DFT-r2SCAN run on Mn2Hf3S8 (space group C2/m) finished: mean onsite force constant of the manganese atoms = 80 N/m, mean onsite force constant of the hafnium atoms = 178 N/m, mean onsite force constant of the sulfur atoms = 128 N/m
r2SCAN and r2SCAN+rVV10 run on ordered ZrSe1.5S0.5 (space group Pmn2_1) (remark: signs depend on the cell's orientation) finished: ionic contribution to the clamped EO tensor element r42 = 2.98 pm/V, ionic contribution to the clamped EO tensor element r33 = 0.14 pm/V, ionic contribution to the clamped EO tensor element r51 = 2.63 pm/V, ionic contribution to the clamped EO tensor element r23 = -0.41 pm/V, ionic contribution to the clamped EO tensor element r13 = -0.31 pm/V